Computed values

With rev-vdW-DF2, we obtain for the reaction SiCl2I2* → SiCl2I* + I* on Si-terminated ZrSi2(021) (axes c < a < b) (remark: not checked against measurements) a reaction energy (each species adsorbed separately) of -1.76 eV. With ωB97M(2)//PBE0-D3(BJ), we obtain for the gas-phase reaction SrH2 → SrH + H (remark: not checked against measurements) a bond dissociation enthalpy at 298 K of 227.1 kJ/mol. Calculations on coherently strained V on Cu(100) (coverage of 1 monolayer) with r²SCAN+rVV10 yield a work function of 4.91 eV, a shortest distance from the first layer to substrate Cu of 2.62 Å, a Bader charge per atom of the first layer of 0.32 e, a magnitude of the top layer's Hirshfeld spin moment per atom of 0.79 μB and a top layer's d-band centre relative to the Fermi level of 0.52 eV. With harmonic transition-state theory on optB88-vdW//rev-vdW-DF2, we obtain for the reaction Ru(EtCp)(dmpd)* → Ru(cyclo[C(CHCH3)CHCHCHCH])(dmpd)* + H* on Ru(0001) precovered with 0.6 dmpd per nm² (1.59 nm² cell, dmpd: 2,4-dimethylpentadienyl) (remark: the same calculation in rev-vdW-DF2 missed its lab check on clean surfaces' barriers; any barrier to entering the layer is left out; may be too fast, as any rise to the separated fragments isn't counted) a log10 of the reaction probability per collision from the gas (300 °C, if the layer doesn't block it) of 0.0. Calculations on an O atom (bonded to 3 Ga; 2.33 Å from the defect) at an O vacancy holding two H (charge +2; as one H on metal and a hydroxyl; the missing O was bonded to 4 Ga; nearest metals Ga at 1.8 Å, Ga at 2.0 Å, Ga at 2.2 Å, Ga at 2.2 Å and Ga at 3.3 Å) in a-InGaO (In:Ga = 1:2) with DFT (r2SCAN) (remark: such values missed their lab check; a learned potential made the glass) yield a quadrupole coupling C_Q of ¹⁷O of 6.77 MHz and a field-gradient asymmetry η of 0.45. With r²SCAN + T-matrix and Boltzmann transport, we obtain for substitutional hydrogen on the phosphorus site (H_P) in 3C-gallium phosphide (charge state 0, optimized geometry with off-center H, similar to an interstitial-vacancy complex) (remark: this method missed its lab check) a lattice thermal conductivity at 300 K (1e17 defects/cm³) of 103 W/(m K), a lattice thermal conductivity at 300 K (1e18 defects/cm³) of 96.7 W/(m K), a lattice thermal conductivity at 300 K (1e19 defects/cm³) of 68.7 W/(m K), a lattice thermal conductivity at 300 K (1e20 defects/cm³) of 32.2 W/(m K) and a lattice thermal conductivity at 300 K (1e21 defects/cm³) of 13.3 W/(m K). With DFT-PBEsol, we obtain for Be/O co-substituted zinc-blende GaN with cation-site Be and anion-site O fractions of 4.17% and 4.17% respectively (zero pressure, one Ga46Be2N46O2 SQS) (remark: not checked against measurements) an energy relative to the wurtzite phase of 11.9 meV per formula unit. Calculations on gaseous HfF4(NMe3)⁻ (doublet, anion of: tetrafluoro(trimethylamine)hafnium) with ωB97X-D3(BJ) (remark: the ion is at best metastable) yield a Hf-F distance (center to ligand) of 1.990 Å, a Hf-N distance of 2.584 Å, a smallest F-Hf-F angle of 88 degrees, a largest F-Hf-F angle of 165 degrees, a smallest F-Hf-N angle of 78 degrees and a largest F-Hf-N angle of 85 degrees. With DD-RSH-CAM, we obtain for substitutional silicon on the fluorine site (Si_F) in rutile magnesium fluoride (remark: a charge may not be stable) an emission width at 300 K (hole capture at charge +2) of 1.08 eV. With HSE06 ΔSCF on r²SCAN+rVV10 geometries, we obtain for a Cl atom (no bond to the surface; accepting 2 H bonds from O) of reacted SiMe3Cl (split into C3H9Si (on O) and Cl (with no bond to the surface)) on OH/H-terminated Ge(100)-(2×1) (one of each per dimer, all OH on the same side of the dimer row) (adsorbate coverage of 0.78 per nm²) (remark: its lab check passed, but had no case like this; other products may be lower) a core-level Cl 2p3/2 binding energy (from the vacuum level of the adsorbate-free surface, calibrated to one measured line) of 202.25 eV. With DFT (r2SCAN), we obtain for substitutional antimony on the silicon site (Sb_Si) in low quartz (silica) (in the q = -1 charge state) (remark: such values missed their lab check) an initial-state O 1s binding-energy shift from the perfect crystal (mean over 2 atoms 2.0 Å from the defect's centre) of -1.69 eV, an initial-state O 1s binding-energy shift from the perfect crystal (mean over 2 atoms 2.1 Å from the defect's centre) of -2.35 eV, an initial-state Si 2p binding-energy shift from the perfect crystal (mean over 2 atoms 3.1 Å from the defect's centre) of -1.44 eV, an initial-state O 1s binding-energy shift from the perfect crystal (mean over 2 atoms 3.3 Å from the defect's centre) of -0.76 eV, an initial-state Si 2p binding-energy shift from the perfect crystal (mean over 2 atoms 3.3 Å from the defect's centre) of -1.14 eV and an initial-state O 1s binding-energy shift from the perfect crystal (mean over 2 atoms 3.6 Å from the defect's centre, the lower in value of 2 sorts there) of -0.82 eV. With r²SCAN+rVV10, we obtain for methoxo(methyl)bis(methylcyclopentadienyl)hafnium adsorbed on a full inhibitor layer of acetylacetone (enol) (bound by Hacac → C5H7O2* + ½ H2; 2.7 per nm²) on bare W(110) slab (in-plane cell area 1.48 nm²) a shortest distance from the molecule's H to an inhibitor's H of 2.06 Å, a height of the precursor's Hf above the undisturbed layer's top heavy atom of 3.5 Å and a net Bader charge of the adsorbed molecule of 0.00 e. With HSE06 ΔSCF on r²SCAN+rVV10 geometries, we obtain for a Bi atom (bonded to 3 Cl) of gaseous bismuth trichloride (BiCl3) (isolated molecule) (remark: its lab check passed, but lacked some of these elements; its calibration, in a metal, may not carry over) a core-level Bi 4f7/2 binding energy (from the vacuum level, calibrated to one measured line) of 166.80 eV. With RPBE//rev-vdW-DF2, we obtain for MoOI4/MoSi2(10-11) (hexagonal phase, Si termination) (remark: the same calculation in rev-vdW-DF2 missed its lab check on binding energies) a harmonic free energy of adsorption at 10 Pa (200 °C) of -0.30 eV, a harmonic free energy of adsorption at 10 Pa (300 °C) of 0.00 eV and a harmonic free energy of adsorption at 10 Pa (400 °C) of 0.30 eV. With RPBE//r²SCAN+rVV10, we obtain for the reaction CH3* → CH3(g) (desorption of a radical) at a surface Si atom at a step's edge on stepped (000-1) surface of 4H-SiC (bilayer step height), all other surface sites capped by H (neighbouring Si site occupied by H, cell area 2.62 nm²) (remark: not checked against measurements) a desorption energy of 3.08 eV. With PBEsol ΔSCF on r²SCAN+rVV10 geometries, we obtain for a surface Zn atom (bonded to 3 O, and to Cl of the adsorbate; 1.2 Å below the adsorbate-free surface's top heavy atom) beside intact adsorbed SiCl4 on pristine surface of amorphous InGaZnO4 (adsorbate coverage of 0.86 per nm²) (remark: its lab check passed, but had no case like this; one small patch, and a learned potential made the glass; at best metastable, as a reacted form is lower) a core-level Zn 2p3/2 binding-energy shift (relative to the substrate's own line) of 1.12 eV. Calculations on AlCpCl2 adsorbed on Al/Sc-terminated Al3Sc(111) with detailed balance with unit sticking on RPBE//rev-vdW-DF2 (remark: the same calculation in rev-vdW-DF2 missed its lab check on binding energies; some starts fell apart, so it may be short-lived) yield a log10 of the desorption rate constant in s⁻¹ (200 °C) of 11.4, a log10 of the desorption rate constant in s⁻¹ (300 °C) of 12.4 and a log10 of the desorption rate constant in s⁻¹ (400 °C) of 13.0. Calculations on a C atom (in C9H24HfN3; bonded to 3 H and N; one of 3 alike) of the adsorbed product of the step O-H* + Hf(NEtMe)4 → O-Hf(NEtMe)3* + HNEtMe on hydroxylated α-Al2O3(0001) (15.3 bridging OH/nm²) (adsorbate coverage of 0.73 per nm²) with r²SCAN on r²SCAN+rVV10 geometries (remark: the product may have lower forms) yield a Bader charge of C (ground state) of 0.40 e, a Bader charge of C (with the core hole, counting its charge) of -0.74 e, an adsorbate's gain of Bader electrons with the core hole (which overstates the charge transfer) of 0.11 and a range of the initial-state C 1s shifts over the like atoms (highest less lowest) of 0.12 eV. Calculations on gaseous Zr(NEtMe)4 (name: tetrakis(ethylmethylamido)zirconium (TEMAZ)) with ωB97M-V without VV10//ωB97X-D3(BJ) (remark: not checked against measurements) yield a mean static electronic polarizability of 34.6 Å³. With TASK, we obtain for a vacant O site with NH introduced, near the interface of amorphous Al2O3 on amorphous InGaZnO4 (in the amorphous Al2O3, 0.4 Å away from interface 2) (remark: one site in one model; the passivant doesn't stay bonded at the defect; includes a wider rearrangement of the stack; an unsure charge correction; the same calculation in HSE06 missed its lab check) a transition level above valence band of amorphous InGaZnO4 (+4/+3) of 0.97 eV and a transition level above valence band of amorphous InGaZnO4 (+3/0) of 0.69 eV. With PBEsol on r²SCAN+rVV10 geometries, we obtain for a polar o-phase (Pca21) Hf0.5Zr0.5O2 (001) film with 6 layers of metal ions and vacuum on both sides ([001] polar axis, layer-by-layer Hf/Zr ordering, O → 2 F exchange on both faces (2 per face per 26 Å²), faces assigned by as-cut polarity) (remark: not checked against measurements) an energy of the crystal that it was cut from relative to the bulk monoclinic (P21/c) phase of 55.8 meV per cation. Calculations on the gas-phase reaction TaMeCl4 → TaMeCl3 + Cl with a collision-limit estimate on r²SCAN-D4//PBE0-D3(BJ) (remark: not checked against measurements) yield a log10 of an upper bound on the high-pressure rate constant in s⁻¹ (200 °C) of -24.7, a log10 of an upper bound on the high-pressure rate constant in s⁻¹ (300 °C) of -17.3 and a log10 of an upper bound on the high-pressure rate constant in s⁻¹ (400 °C) of -12.2. Calculations on electron-impact ion-pair formation from gas-phase GeF4 giving GeF3⁺ and F⁻ with r²SCAN-D4//ωB97X-D3(BJ) (remark: not checked against measurements) yield a thermochemical threshold energy at 0 K of 12.08 eV. With r²SCAN+rVV10, we obtain for an O vacancy near the interface of orthorhombic Hf0.5Zr0.5O2(100) on amorphous SiO2 (0.3 Å into the orthorhombic Hf0.5Zr0.5O2 from interface 1, total charge 0, reaction: the O vacancy + H2 → 2 H on its cations) (remark: one path at one site in one model; the bonds that change differ from those named; not checked against measurements) an energy of the transition state relative to the neutral site alone and H2 in the gas of 1.26 eV and an energy of the final state relative to the neutral site alone and H2 in the gas of -0.44 eV.